First-principles data

Within rev-vdW-DF2, atomic Si adsorbed on Si-terminated tetragonal WSi2(112) precovered with 4.8 Cl per nm² (1.24 nm² cell) is found to have a d_min(Si_ads-Si_surf) of 2.41 Å and a minimum adsorbate–surface Si–W distance of 3.01 Å.
Within rev-vdW-DF2, SiH2I adsorbed on Si-terminated tetragonal MoSi2(112) precovered with 4.0 N(CH3)2 per nm² (1.24 nm² cell) is found to have a d_min(Si_ads-Si_surf) of 2.38 Å, a max. Si-H bond length (adsorbate) of 1.50 Å and an adsorbate Si–I bond length of 2.53 Å.